DFT results

Within r2SCAN meta-GGA, the (100) surface of LaRhAsO in P4/nmm (4.1 Å film) is found to have a mean density of states in a window of roughly ±0.2 eV centred on EF of 0.852 states/eV per atom.